Simulation summary

r2SCAN meta-GGA run on Sr2MgWO6 in I4/m, -3% biaxial strain in the (001) plane finished: volume = 11.9 Å³/atom